Simulation summary

scalar-relativistic Hartree-Fock predicts that an isolated neutral In–Cs atom pair (lowest electronic state found, head-on collision, by centre-of-mass energy) (remark: not checked against measurements) has a classical turning point at 1 eV of 2.739 Å, a classical turning point at 3 eV of 2.407 Å, a classical turning point at 10 eV of 2.003 Å, a classical turning point at 30 eV of 1.644 Å, a classical turning point at 100 eV of 1.287 Å and a classical turning point at 300 eV of 1.013 Å.